## orthorhombic Cu2 S2 Sn1 Te1 [Imm2, no. 44]
PBE0 results
calculated lowest direct bandgap: 1.475 eV

## rhombohedral tantalum gold carbide Ta2Au2C [R-3m, no. 166]
DFT (LDA) results
remark: doubtful: it includes the strain energy of another functional's geometry
heat of formation: -0.37 eV atom⁻¹

## tetragonal rubidium magnesium arsenide RbMg4As3 [P4/mmm, no. 123]
DFT-PBEsol results
elastic tensor component C13: 9.28 GPa
elastic tensor component C33: 39.62 GPa
elastic tensor component C44: 6.23 GPa
Hill-averaged Poisson ratio: 0.264

## BaRh3Pb2 [P6/mmm]
AM05 results
heat of formation: -0.21 eV atom⁻¹

## WZ AlAs, under uniaxial strain of -1% in the [0001] direction
rVV10 results
hole eff. mass (directional harmonic avg.): 0.276 m₀
strain-induced change in total energy: 0.989 meV/atom
axial stress under uniaxial loading (tensile positive): -1.315 GPa

## tetragonal hafnium nitride Hf2N [I4_1/amd, no. 141]
MS-PBEl results
heat of formation: -1.18 eV atom⁻¹

## hexagonal iron gallium oxide FeGaO3 [P6_3/mmc, no. 194], parallel spin alignment
r²SCAN-L results
mean atomic volume: 10.6 Å^3/atom

## Zr3Ru2Cu [P4/mmm]
DFT-PBEsol results
density of states within about 0.2 eV of the Fermi energy: 0.615 states/eV per atom

## orthorhombic intermetallic Fe4PtNi [Cmmm, no. 65]
DFT-PBEsol results
mean atomic volume: 11.9 Å^3/atom

## tetragonal intermetallic CaCo2Ga2 [I4/mmm, no. 139]
DFT-r2SCAN results
elastic tensor component C33: 119.1 GPa
elastic tensor component C44: 39.92 GPa
Hill-averaged Poisson ratio: 0.300
polycrystalline longitudinal elastic wave velocity vl: 4.892 km/s
transverse elastic wave velocity in the polycrystal: 2.614 km/s
Debye temperature ΘD from the average sound velocity: 342.2 K

## TaPt6Sn [P4/mmm]
WC results
density of states within about 0.2 eV of the Fermi energy: 0.543 states/eV per atom

## cubic Hg4 S1 Te3 [P-43m, no. 215], -1.5% biaxial strain parallel to (001)
GAM results
strain-induced change in total energy: 1.823 meV/atom
direction-averaged in-plane stress σip (positive for tension): -0.496 GPa